DFT results

BiSb₂Te₃ [P3̄m1]
functional: LDA
average surface energy of the equilibrium crystal shape: 0.286 J m-2
area fraction of the dominant facet family in the Wulff shape: 56 %
flatness of the equilibrium crystal shape: 2.69
elongation of the crystal's equilibrium form: 1
degree of sphericity of the equilibrium crystal habit: 0.76
energy of formation of a 5 nm nanocrystal: -0.046 eV atom⁻¹